LDA gives InPbCrF₆ (P3) (remark: doubtful) a hole mass (harmonic mean over directions) of 4.638 m_e.